Simulation summary

* Ti10Sn2C9 (space group R-3m): DFT (r2SCAN) total magnetic moment per atom 0.00 μ_B/atom
* SnV4O12 (space group C2): hybrid DFT (HSE06) total magnetic moment per atom 0.00 μ_B/atom
* Zn₂SnGeN₄ (space group Pna2₁): r²SCAN+rVV10 total magnetic moment per atom 0.00 μ_B/atom
* GaTi₄Ge₃Te₄ (space group P4̄2m): DFT (r2SCAN) total magnetic moment per atom 0.00 μ_B/atom